DFT results

Compound; Functional; Remark; E_ads(step foot) relative to the gas-phase atom (negative = exothermic) [eV]
single bismuth adatom at the B-type step edge, with its triangular microfacet, on gold (111); r2SCAN+rVV10; this method missed its lab check on metal adatoms; -3.466